Simulation summary

Q: What does r²SCAN give for a Ga atom (bonded to 5 O; 3.92 Å from the defect) at an O vacancy holding one H (charge +1; as H on metal; the missing O was bonded to 2 Ga; nearest metals Ga at 1.8 Å, Ga at 2.4 Å, Zn at 2.7 Å, Ga at 2.9 Å and Zn at 3.0 Å) in a-In–Ga–Zn–O with cation ratio In:Ga:Zn = 1:4:1 (remark: not checked against measurements; a learned potential made the glass; without the cell's charged background, about 0.2 eV higher per unit of positive charge; with the core hole its sign may differ)?
A: The initial-state Ga 1s binding-energy shift (relative to its element's mean in the defect-free film) is -0.09 eV and the initial-state Ga 1s binding-energy shift (relative to the same atom without the defect) is 0.04 eV.

Task: estimate the r²SCAN result for a Si dangling bond (backed by three O) with added F near the interface of nitrided SiO2 on Si0.75Ge0.25(110) strained to Si (d_int = 6.1 Å (in a-SiO2, from interface #1)) (remark: one site in one model; shallow levels aren't counted; a lower structure may be missing).
Answer: stable charge across the gap of Si0.75Ge0.25 0.00 e

Task: estimate the HISS result for substitutional Sc on the Hf site (ScHf) in ordered Hf0.5Zr0.5O2 (Pc, monoclinic) (overall spin moment 1 μB when the defect charge is 0, 0 μB when it is -1) (remark: the same atoms are lower as another defect; such values missed their lab check).
Answer: vertical emission energy if radiative (electron capture at charge 0) 3.78 eV

Task: estimate the r²SCAN-D4//ωB97X-D3(BJ) result for SiH2Cl2 oxidative addition at Rh(Me-amd)(CO)2 forming RhH(Me-amd)(SiHCl2)(CO)2 in the gas phase (Me-amd: N,N'-dimethylacetamidinate) (remark: the same calculation in ωB97M-V missed its lab check on activation energies).
Answer: activation enthalpy at 298 K (from separated reactants, singlet path) 27.9 kJ/mol

Q: What does r²SCAN give for In on the P site near the interface of Al2O3 on In-terminated InP(001) (4.7 Å into the InP from interface 2, the lower cation-terminated (001) face of InP against Al2O3, at a site bonded to 4 In) (remark: one site in one model; includes a wider rearrangement of the stack; not converged with the cell's size; the same calculation in HSE06 missed its lab check)?
A: The transition level above valence band of InP (+4/+3) is 0.03 eV and the transition level above valence band of InP (+3/+2) is 0.19 eV.

Task: estimate the HSE06 on r²SCAN geometries result for a Zn atom (neighbours O at 1.93, 1.99 and 2.06 Å; nearest metal Ga at 2.86 Å; 2.28 Å from the defect) with the most spin in its sphere at an O vacancy holding one H (charge 0; as H on metal; the missing O was bonded to 2 Ga and 1 Zn; nearest metals Ga at 1.7 Å, Ga at 1.9 Å, Zn at 2.3 Å, Zn at 3.0 Å and Zn at 3.3 Å) in amorphous gallium-zinc oxide (1:1 Ga:Zn) (remark: not checked against measurements; a learned potential made the glass; it may ionize in a larger cell; the isotropic part lacks core polarization; this form is never the stable one in HSE06).
Answer: isotropic ⁶⁷Zn hyperfine coupling 357 MHz, principal ⁶⁷Zn hyperfine value (smallest in size) 346 MHz, principal ⁶⁷Zn hyperfine value (middle in size) 347 MHz and principal ⁶⁷Zn hyperfine value (largest in size) 377 MHz

Q: What does GGA-PBEsol give for Ga-doped polar orthorhombic Hf0.25Zr0.75O2 (Pca2₁) with Ga on 6.25% of cation sites and charge-compensating vacancies on 1.56% of O sites (at zero stress, single quasirandom Zr23Hf7Ga2O63 supercell without domain walls, tensor axes: 1 long axis, 3 along P (P = 0 in fluorite)) (remark: not checked against measurements)?
A: The elastic constant C44 is 67 GPa, the elastic constant C55 is 60 GPa and the elastic constant C66 is 98 GPa.

Q: What does r²SCAN+rVV10 give for the band of the antisymmetric C-H stretch of CH3 bonded to Si (2 modes per cell) at the reacting site after the step Ga(CH3)3(g) → Ga(CH3)2* + CH3* (at two bonded surface atoms (bare Si and bare Si)) on H/Si(110) (H-capped everywhere but the reacting site) (1.3 nm² per periodic cell) (remark: not checked against measurements; the product may have lower forms)?
A: The infrared intensity (per cell, field normal to the surface) is 0.0 km/mol.

Q: What does PBEsol on r²SCAN+rVV10 geometries give for a shorted capacitor of polar (Pca21) Hf0.5Zr0.5O2 (001) between Ti-ended TiN(111) electrodes (8 cation planes thick, ordered alloy, rock-salt TiN strained to fit the film, abrupt single-domain model, polarization counted from cubic fluorite, with Hf in place of all the outermost cations at its top interface, polarized away from the top interface) (remark: not checked against measurements; the film became distorted at an interface)?
A: The out-of-plane electric field in the film (negative if it opposes the polarization) is -2.1 MV/cm.

Q: What does rev-vdW-DF2 give for the reaction Mo(NH3)P(PF3)2* → MoP(PF3)2* + NH3* on Mo/N-terminated β-Mo2N(001) (remark: this method missed its lab check)?
A: The activation barrier from the adsorbed reactant is 1.05 eV.

Task: estimate the ωB97X-D3(BJ) result for the pre-reaction complex of the gas-phase protolysis HfI4 + HN(CH3)2 → Hf(N(CH3)2)I3 + HI (multiplicity: singlet).
Answer: Hf-I distance (bond that the reaction breaks) 2.69 Å, Hf-I Mayer bond order (bond that the reaction breaks) 1.13, H-N distance (bond that the reaction breaks) 1.02 Å, H-N Mayer bond order (bond that the reaction breaks) 0.94, Hf-N distance (bond that the reaction forms) 2.42 Å and Hf-N Mayer bond order (bond that the reaction forms) 0.39

Q: What does HSE06//r²SCAN+rVV10 give for the clean TiO2-terminated tetragonal SrTiO3(001) surface after substitution of 2.5 O nm⁻² by 2 Cl each (1.21 nm² slab cell)?
A: The highest occupied level of the slab's upper half (relative to vacuum) is -8.59 eV and the lowest unoccupied level of the slab's upper half (relative to vacuum) is -5.20 eV.

Q: What does harmonic transition-state theory on r²SCAN+rVV10//rev-vdW-DF2 give for dissociation of adsorbed HCl into Cl* and H* on Ir(111) at a Cl precoverage of 7.8 nm⁻² (slab cell with a surface area of 1.03 nm²) (remark: the same calculation in rev-vdW-DF2 missed its lab check on clean surfaces' barriers; the search may have missed a lower arrangement of the layer)?
A: The log10 of the forward rate constant in s⁻¹ (200 °C) is 6.2, the log10 of the forward rate constant in s⁻¹ (300 °C) is 7.2, the log10 of the forward rate constant in s⁻¹ (400 °C) is 7.8, the log10 of the backward rate constant in s⁻¹ (300 °C, per site at unit coverages) is 8.3 and the log10 of the reaction probability per collision from the gas (300 °C, if the layer doesn't block it) is -5.2.

Q: What does ωB97M-V/SMD//B3LYP-D4 give for the aqueous cleavage of the Si-O bond of Si(OSiH3)3-OSiH3 (a cluster model of SiO2) by H3PO4 with H3O⁺ (3 further explicit waters, etchant at 1 mol/L, its parts already together, associative path) (remark: this method missed its lab check)?
A: The Gibbs energy of the reactant complex relative to the separated reactants (25 °C) is 42.0 kJ/mol, the Gibbs energy of the first transition state relative to the separated reactants (Si-O forms and 2 H transfers, 25 °C) is 75.2 kJ/mol, the Gibbs energy of the intermediate relative to the separated reactants (adduct, 25 °C) is 67.5 kJ/mol, the Gibbs energy of the second transition state relative to the separated reactants (Si-O breaks, 25 °C) is 81.1 kJ/mol and the Gibbs energy of the product complex relative to the separated reactants (25 °C) is 41.7 kJ/mol.

Task: estimate the LAK on r²SCAN geometries result for MgZnO2 (Pmc2₁) with 6.25% Ge substitution for Mg (1.3×10²¹ cm⁻³) (ordered alloy, neutral dopants in a periodic supercell, undoped r2SCAN lattice parameters, without SOC) (remark: not checked against measurements; one dopant per cell can't show mixed charge states).
Answer: number of free carriers per dopant in the host's bands 0.00

Q: What does HSE06 on r²SCAN geometries give for an O atom (bonded to 3 In and 1 Ga at 1.97 to 2.27 Å) in amorphous indium-gallium oxide (2:1 In:Ga) (defect-free quenched configuration #4) (remark: such values missed their lab check; a learned potential made the glass)?
A: The quadrupole coupling C_Q of ¹⁷O is 2.84 MHz.

Task: estimate the DD-PBE0 on HSE06 geometries result for the Al-Al pair (AlSi–AlSi) in Si2N2O (Cmc2_1, orthorhombic) (charge +1, spin 3/2, about C1 symmetry, nucleus: N with 1 Si at 1.74 Å and 2 Al at 1.86 to 1.88 Å, with the most spin).
Answer: isotropic ¹⁴N hyperfine coupling a 9.24 MHz, axial ¹⁴N hyperfine coupling b (A∥ = a + 2b) 12.8 MHz, quadrupole coupling eQVzz/h of ¹⁴N 5.54 MHz and net spin on the atom (in its Voronoi cell) 0.882 electrons

Q: What does rev-vdW-DF2 with HSE06 band edges give for substitutional Cu on the Zn site (CuZn) in ordered Mg0.5Zn0.5Se (P-4m2, tetragonal) (atomically ordered alloy, each species in equilibrium with its pure elemental phase) (remark: not checked against measurements)?
A: The formation energy with Fermi level in mid gap is 1.57 eV and the most stable charge with Fermi level in mid gap is -1 e.

Q: What does ωB97X-D3(BJ) give for an intermediate of the gas-phase ligand exchange Al(CH3)2Cl + Al(N(CH3)2)3 → Al(N(CH3)2)(CH3)2 + Al(N(CH3)2)2Cl (2S+1 = 1, both reactant-side and product-side bonds present)?
A: The Al-Cl distance (bond that the reaction forms) is 2.29 Å and the Al-Cl Mayer bond order (bond that the reaction forms) is 0.64.

Q: What does r²SCAN+rVV10 give for an N atom (in a molecule with no bond to the surface; bonded to 2 H and C; accepting an H bond from O, donating an H bond to O) of intact adsorbed tBuNH2 on silanol-terminated SiO2 (α-cristobalite, (101) face) with 4.9 single ≡Si–OH sites per nm² (coverage 0.61 × 10¹⁴ cm⁻²)?
A: The bond length N-H is 1.02 Å, the bond length N-C is 1.49 Å, the hydrogen-bond length from H to its acceptor (accepted from O) is 1.53 Å, the hydrogen-bond length from H to its acceptor (donated to O) is 2.21 Å and the height above the adsorbate-free surface's top heavy atom is 1.5 Å.

Task: estimate the r²SCAN result for Au on Si's site with added H near the interface of SiO2 on Si(001) (3.6 Å into the Si from interface 1) (remark: one site in one model; not checked against measurements).
Answer: binding energy (positive if bound) relative to interstitial H 7.1 Å into the Si (Fermi level at the VBM of Si) 1.20 eV, binding energy (positive if bound) relative to interstitial H 7.1 Å into the Si (Fermi level at mid-gap of Si) 1.50 eV and binding energy (positive if bound) relative to interstitial H 7.1 Å into the Si (Fermi level at the CBM of Si) 1.26 eV

Q: What does r²SCAN give for the 12 Zn atoms in a-In–Ga–Zn–O with cation ratio In:Ga:Zn = 2:3:1 (defect-free quenched configuration #7) (remark: not checked against measurements; a learned potential made the glass)?
A: The mean initial-state Zn 1s binding-energy shift (of the 7 bonded to 4 O, relative to the mean of all) is -0.03 eV and the mean initial-state Zn 1s binding-energy shift (of the 5 bonded to 5 O, relative to the mean of all) is 0.04 eV.

Task: estimate the PBEsol on HSE06 geometries result for substitutional Ru on the Al site (RuAl) in wurtzite AlN (charge -1, spin 1, about C3v symmetry, nucleus: N with 3 Al at 1.82 to 1.85 Å and 1 Ru at 2.12 Å, 2.12 Å from the atom with the most spin, mean of 3 alike) (remark: the ground state is unsure).
Answer: isotropic ¹⁴N hyperfine coupling a 2.66 MHz, axial ¹⁴N hyperfine coupling b (A∥ = a + 2b) -1.58 MHz, quadrupole coupling eQVzz/h of ¹⁴N 1.13 MHz and net spin on the atom (in its Voronoi cell) 0.128 electrons

Q: What does binary-encounter-Bethe (BEB) theory on G0W0 levels//ωB97X-D3(BJ) give for gaseous ReO3Me (name: methyltrioxorhenium) (remark: not checked against measurements)?
A: The electron-impact ionization rate coefficient (Maxwellian electrons, kT = 2 eV) is 1.1e-16 m³/s, the electron-impact ionization rate coefficient (Maxwellian electrons, kT = 3 eV) is 1.3e-15 m³/s, the electron-impact ionization rate coefficient (Maxwellian electrons, kT = 5 eV) is 1.1e-14 m³/s and the electron-impact ionization rate coefficient (Maxwellian electrons, kT = 10 eV) is 6.7e-14 m³/s.

Q: What does HSE06-D3(BJ)//r²SCAN+rVV10 give for the etch step (*N)2(*NH)Si(OH) + HF(g) + NH3(g) → (*N)2(*NH)SiF + H2O(g) + NH3(g) (HF replacing OH, with NH3 as the proton's relay) on β-Si3N4(0001) with 6.0 × 10¹⁴ OH/cm² and 6.0 × 10¹⁴ NH/cm² (A_cell = 1.50 nm²) (remark: r2SCAN+rVV10 missed its lab check on barriers; a higher saddle may lie on the way; a lower path may exist; the saddle covers only a later part of the step; the saddle covers only part of the step; the surface is metastable, as it has a lower form)?
A: The reverse barrier (from the adsorbed products) is 1.44 eV.

Task: estimate the r²SCAN result for a Zn atom (bonded to 4 O at 1.97 to 2.05 Å) in amorphous In-Zn oxide (In:Zn = 2:1) (defect-free, quenched sample 4) (remark: such values missed their lab check; a learned potential made the glass; the sign means little, as η is near 1).
Answer: quadrupole coupling C_Q of ⁶⁷Zn 13.8 MHz and field-gradient asymmetry η 0.96

Task: estimate the r²SCAN+rVV10 result for a single Sb atom adsorbed on clean InAs(110) (remark: this method missed its lab check on barriers; a lower route may have been missed).
Answer: hopping diffusion barrier in the easiest direction 0.365 eV

Q: What does HSE06 on r²SCAN geometries give for a Zn atom (bonded to 4 O; 3.36 Å from the defect) (the lower in coupling of 2 such) at an O vacancy holding one H (charge +1; as H on metal; the missing O was bonded to 1 Ga and 3 Zn; nearest metals Ga at 1.7 Å, Zn at 2.2 Å, Zn at 2.3 Å, Zn at 2.6 Å and Zn at 3.4 Å) in amorphous Ga-Zn oxide (Ga:Zn = 1:2) (remark: such values missed their lab check; a learned potential made the glass)?
A: The quadrupole coupling C_Q of ⁶⁷Zn is -14.7 MHz.

Task: estimate the HSE result for Ti on Hf's site next to interstitial Li in monoclinic HfO2 (P21/c) (charge -1, spin 1, about C1 symmetry, nucleus: O with 1 Li at 2.14 Å, 3 Hf at 2.16 to 2.22 Å and 1 Ti at 2.29 Å, 2.29 Å from the atom with the most spin).
Answer: isotropic ¹⁷O hyperfine coupling a 1.07 MHz, axial ¹⁷O hyperfine coupling b (A∥ = a + 2b) -0.79 MHz, quadrupole coupling eQVzz/h of ¹⁷O 0.79 MHz, field-gradient asymmetry η 0.33, net spin on the atom (in its Voronoi cell) 0.027 electrons and net p spin on the atom (in its PAW sphere) 0.002 electrons

Task: estimate the r²SCAN result for Ru (Fm-3m, cubic) (under [221] uniaxial tensile stress).
Answer: transverse strain (along [1-10], at 1% tensile strain) -0.1 % and transverse strain (along [1-10], at 2.5% tensile strain) -0.1 %

Task: estimate the r²SCAN+rVV10//rev-vdW-DF2 result for RhCl(PF3)2* → Rh(PF3)2* + Cl* on Rh(111) already carrying 7.6 × 10¹⁴ CO/cm² (slab cell with a surface area of 1.57 nm²) (remark: the same calculation in rev-vdW-DF2 missed its lab check on clean surfaces' barriers; the slab's lower magnetic state isn't used).
Answer: activation barrier from the adsorbed reactant 0.16 eV, energy of the transition state relative to the gas-phase reactant -2.96 eV and energy of the transition state less that on the clean surface, both relative to the gas 0.70 eV

Q: What does LAK on r²SCAN geometries give for a Ga atom (bonded to 4 O; 3.88 Å from the defect) at interstitial H (charge +1; as a hydroxyl; nearest metals Ga at 2.3 Å, Zn at 2.4 Å, Zn at 2.8 Å, Ga at 3.0 Å and Ga at 3.3 Å) in amorphous gallium-zinc oxide (5:1 Ga:Zn) (remark: such values missed their lab check; a learned potential made the glass)?
A: The quadrupole coupling C_Q of ⁷¹Ga is -25.4 MHz.